First-principles data

HSE06 gives the (100) surface plane of Ga3RhSr in I4mm (8.7 Å thick film) (remark: doubtful: it includes the strain energy of another functional's geometry) a surface energy of 0.86 J/m². PBEsol predicts that the (11-20) surface plane of BiSnNi in R-3m (8.5 Å thick film) has a surface energy of 0.82 J/m². r2SCAN+D3(BJ)-ATM predicts that the (11-20) surface plane of OsFrF6 in R-3 (12.1 Å thick film) has an electron affinity of 5.26 eV. PBEsol gives the (001) surface of Ge2Si in P21 (11.7 Å film, hydrogen-capped) an electron affinity of 3.80 eV. N12 gives a sheet of WMo4S4Se6 in Cm (2 layers) (remark: doubtful) an electron affinity of 4.13 eV. LDA gives a neutral O_i center in Au14MnMg in P4/mmm (32-atom cell, chemical potentials of the pure elements) (remark: doubtful: it includes the strain energy of another functional's geometry) a defect formation energy of 0.38 eV. PBEsol+DMFT predicts that a neutral Co_Nb center in Heusler AlCo2Nb (32-site supercell) has a largest lasting moment of a d shell in the paramagnet of 1.720 μB and a largest instantaneous moment of a d shell of 1.923 μB. r2SCAN predicts that Zn4Ni2ScY5 in C2/m has a mean distance from Sc to its 14 nearest neighbours of 3.164 Å and a mean distance from Y to its 14 nearest neighbours of 3.205 Å. r2SCAN+D3(BJ)-ATM gives the (110) surface plane of PtRu in P4/nmm (5.7 Å thick film) a surface energy of 2.95 J/m². PET-OMat-S (machine-learned potential) predicts that a C_S center in SnY5S4 in I4/m (1/12 substitution) has a substitution energy of 2.75 eV. HISS predicts that the (11-20) surface of Co2PdNi in P-6m2 (5.1 Å film) (remark: doubtful: it includes the strain energy of another functional's geometry) has a surface energy of 1.18 J/m². PBEsol predicts that Lu substituting for La in LiLaSn2 in Cmcm (25% Lu) (remark: doubtful: this method may have relaxed the cell to another structure than the given one) has a density of states within about 0.4 eV of the Fermi level of 0.326 states/eV per atom.